Computed values

At the LDA level, hexagonal ordered Hf0.5Ti0.5N (P-6m2) shows an elastic constant C33 of 638.0 GPa and an elastic constant C44 of 119.1 GPa.
According to PBE, rhombohedral OsMgO3 (R-3c) has an elastic constant C33 of 181.8 GPa, an elastic constant C44 of 74.59 GPa, an ω_max(Γ) of the simulation cell of 626.7 cm⁻¹, a Poisson's ratio (Hill) of 0.359, a longitudinal sound velocity v_l (polycrystalline) of 5.896 km s⁻¹ and a shear sound speed (polycrystalline) of 2.764 km s⁻¹.
At the PBE level, tetragonal ordered InP0.8As0.2 (I-4m2) shows an elastic constant C33 of 83.20 GPa, an elastic constant C44 of 39.30 GPa, a Poisson's ratio (Hill) of 0.277, a theoretical Vickers hardness (H_v, empirical model) of 4.521 GPa, a longitudinal sound velocity v_l (polycrystalline) of 4.520 km s⁻¹ and a shear sound speed (polycrystalline) of 2.512 km s⁻¹.
According to PBEsol, W2MoN3 (P-6m2) has an elastic constant C33 of 730.3 GPa, an elastic constant C44 of 106.0 GPa, a Poisson's ratio (Hill) of 0.311, a longitudinal sound velocity v_l (polycrystalline) of 6.631 km s⁻¹, a shear sound speed (polycrystalline) of 3.473 km s⁻¹ and a Θ_D (elastic) of 535.8 K.